HSE06 run on ferroelectric orthorhombic HfO₂, tantalum dopant on a hafnium site (remark: some electrons of Ta_Hf(-3) may be the host's own) finished: net spin moment at charge -3 = 0 μ_B